Computed values

| Formula | Space group | Method | Remark | Mixing energy relative to YCdAl and YCdGa in the P63/mmc structure [meV atom⁻¹] |
|---|---|---|---|---|
| Y4Cd4Al3Ga | Imm2 | r2SCAN | doubtful: the cell and its end members may not have kept one structure | 0.405 |